DFT results

Within ωB97M-V//ωB97X-D3(BJ), gaseous ReCl2 (name: rhenium dichloride) is found to have a Re 6s share of the extra electron's orbital in the relaxed anion of 56 %, a Re 5d share of the extra electron's orbital in the relaxed anion of 42 % and a root-mean-square radius of the extra electron's orbital in the relaxed anion of 1.8 Å.